Calculated properties

compound	space group	case	theory	remark	result
WGeSi	#12	substitutional Sb on the Ge site, sublattice concentration 1/12	r²SCAN+SOC	-	density of states within about 0.4 eV of the Fermi energy 0.173 states/eV per atom
NbW₃Se₈	#187	neutral antisite W on the Se sublattice (site 2 of 4), 36-atom supercell	rVV10	-	density of states within about 0.4 eV of the Fermi energy 0.342 states/eV per atom
TaNbS2Se2	P3m1	Br substituting for Se (site 1 of 4), 8.33% Br	r²SCAN+rVV10	doubtful	density of states within about 0.4 eV of the Fermi energy 0.627 states/eV per atom
Pt₄GeSi₃	#6	neutral antisite Si on the Pt sublattice (site 4 of 4), 32-atom supercell	PBE	-	density of states within about 0.4 eV of the Fermi energy 0.300 states/eV per atom
GeSi₇	#146	neutral native Ge interstitial, 32-atom supercell	vdW-DF	-	density of states within about 0.4 eV of the Fermi energy 0.206 states/eV per atom
Ga₃AsSb₂	#156	substitutional Sn on the Ga site (next to 1 As and 3 Sb), sublattice concentration 1/12	PBEsol	-	density of states within about 0.4 eV of the Fermi energy 0.129 states/eV per atom
HfOTe	P3m1	-	AM05	doubtful: the average over energy may be far from the value at the Fermi level itself, and can even change the other way	density of states within about 0.4 eV of the Fermi energy 0.428 states/eV per atom
Fe₂Pt₂NiPd	#1	-	PBE	-	density of states within about 0.4 eV of the Fermi energy 0.913 states/eV per atom; electron spin polarization in an energy window around EF -49.80 %; highest spin magnetic moment among all atomic sites 3.049 Bohr magnetons; mixing energy relative to FePtNi and FePtPd in the Cm structure 13.04 meV atom⁻¹
Co₂ZrSi₂	#139	substitutional Fe on the Co site, Fe doping level: 25%	PBE	-	density of states within about 0.4 eV of the Fermi energy 0.604 states/eV per atom
NbMoN₂	#25	-	r²SCAN+rVV10	-	density of states within about 0.4 eV of the Fermi energy 0.377 states/eV per atom
Zr₂N	#136	neutral O at an interstitial site, 24-atom supercell	LDA	-	density of states within about 0.4 eV of the Fermi energy 0.497 states/eV per atom
PdCuSi₂Ge₂	#160	substitutional Ga on the Si site (10-fold site), sublattice concentration 1/8	PBE	-	density of states within about 0.4 eV of the Fermi energy 0.344 states/eV per atom
Mg₃CdCu₈	#115	-	PBEsol	-	density of states within about 0.4 eV of the Fermi energy 0.374 states/eV per atom
YGa₂	#191	substitutional Sn on the Ga site, Sn doping level: 12.5%	optB86b-vdW	-	density of states within about 0.4 eV of the Fermi energy 0.385 states/eV per atom
ScPtIn	#157	neutral antisite In on the Sc sublattice, 27-atom supercell	PBE	-	density of states within about 0.4 eV of the Fermi energy 0.520 states/eV per atom
WMoCuAl₅	#123	-	optB88-vdW	-	density of states within about 0.4 eV of the Fermi energy 0.154 states/eV per atom